First-principles data

r2SCAN+U+rVV10 predicts that Cs3Mn2I8 (space group R-3m) has an average volume of cesium atoms by Bader partitioning of 41.8 Å³, an average volume of manganese atoms by Bader partitioning of 15.7 Å³ and an average volume of iodine atoms by Bader partitioning of 55.1 Å³. r2SCAN meta-GGA gives HfCu12 (space group I4/mmm) an average volume of hafnium atoms by Bader partitioning of 14.5 Å³ and an average volume of copper atoms by Bader partitioning of 12.3 Å³. r2SCAN+rVV10 gives RbPbRhCl6 (space group P312) an average volume of rubidium atoms by Bader partitioning of 28.6 Å³, an average volume of lead atoms by Bader partitioning of 25.1 Å³, an average volume of rhodium atoms by Bader partitioning of 13.3 Å³ and an average volume of chlorine atoms by Bader partitioning of 32.4 Å³. r2SCAN meta-GGA predicts that Ag6Au5Ga (space group C2/m) has an average volume of silver atoms by Bader partitioning of 16.3 Å³, an average volume of gold atoms by Bader partitioning of 19.0 Å³ and an average volume of gallium atoms by Bader partitioning of 14.1 Å³. r2SCAN meta-GGA gives NaCu(IO3)3 (space group P-1) an average volume of sodium atoms by Bader partitioning of 9.0 Å³, an average volume of copper atoms by Bader partitioning of 9.2 Å³, an average volume of iodine atoms by Bader partitioning of 17.1 Å³ and an average volume of oxygen atoms by Bader partitioning of 15.4 Å³. r2SCAN meta-GGA predicts that CaIrSn2 (space group Cmcm) has an average volume of calcium atoms by Bader partitioning of 13.9 Å³, an average volume of iridium atoms by Bader partitioning of 26.4 Å³ and an average volume of tin atoms by Bader partitioning of 24.4 Å³. r2SCAN meta-GGA predicts that Ti2AgAu (space group Pmma) has an average volume of titanium atoms by Bader partitioning of 13.1 Å³, an average volume of silver atoms by Bader partitioning of 18.9 Å³ and an average volume of gold atoms by Bader partitioning of 22.2 Å³. r2SCAN meta-GGA predicts that VFeRh2 (space group P4/mmm) has an average volume of vanadium atoms by Bader partitioning of 9.6 Å³, an average volume of iron atoms by Bader partitioning of 10.9 Å³ and an average volume of rhodium atoms by Bader partitioning of 16.4 Å³. r2SCAN+rVV10 predicts that RbMnPaSe4 (space group P2_1/m) has an average volume of rubidium atoms by Bader partitioning of 29.1 Å³, an average volume of manganese atoms by Bader partitioning of 13.4 Å³, an average volume of protactinium atoms by Bader partitioning of 20.6 Å³ and an average volume of selenium atoms by Bader partitioning of 34.4 Å³. r2SCAN meta-GGA predicts that YAu6Ga2 (space group C2/m) has an average volume of yttrium atoms by Bader partitioning of 15.0 Å³, an average volume of gold atoms by Bader partitioning of 21.6 Å³ and an average volume of gallium atoms by Bader partitioning of 14.0 Å³. r2SCAN meta-GGA predicts that Y2PdIn (space group P4/mmm) has an average volume of yttrium atoms by Bader partitioning of 16.9 Å³, an average volume of palladium atoms by Bader partitioning of 30.6 Å³ and an average volume of indium atoms by Bader partitioning of 31.9 Å³. r2SCAN meta-GGA gives Ti2Mn2RuIrSi2 (space group P-4m2) an average volume of titanium atoms by Bader partitioning of 8.5 Å³, an average volume of manganese atoms by Bader partitioning of 11.6 Å³, an average volume of ruthenium atoms by Bader partitioning of 17.0 Å³, an average volume of iridium atoms by Bader partitioning of 19.7 Å³ and an average volume of silicon atoms by Bader partitioning of 12.1 Å³.